DFT results

At the r2SCAN+D4 level, SrSeO4 in I41/a shows an ε(0) of 9.
At the SOGGA level, In2Al2PBi3 in P3m1 shows a mean atomic volume of 31 Å3/atom.